PBE+D3(BJ) predicts that SbVSe4 in P-6m2 (uniaxial strain ε = +1% along [11-20]) has a V/N of 22.4 Å³ per atom.